Q: What does scalar-relativistic PBE0 give for the V + Cu system (two neutral atoms in free space) (lowest-energy state found, classical scattering from the repulsive branch, as a function of c.m. collision energy) (remark: not checked against measurements)?
A: The momentum-transfer cross section (at 100 eV) is 3.19 Å², the momentum-transfer cross section (at 300 eV) is 1.94 Å², the momentum-transfer cross section (at 1000 eV) is 1.04 Å² and the momentum-transfer cross section (at 3000 eV) is 0.542 Å².